First-principles data

At the RPBE ΔSCF on r2SCAN+rVV10 geometries level, a surface Co atom (bonded to H and 9 Co; level with the adsorbate-free surface's top heavy atom; one of 2 alike) beside reacted SiHMe3 (split into C3H9Si (on Co) and H (on Co)) on bare Co(0001) (coverage 1.19 per nm²) (remark: its lab check passed, but had no case like this; its calibration, in a metal, may not carry over; other products may be lower; about the mean of a spin-split line) shows a binding energy of the Co 2p3/2 photoemission line (zero at the Fermi level, calibrated using one measured line) of 778.15 eV.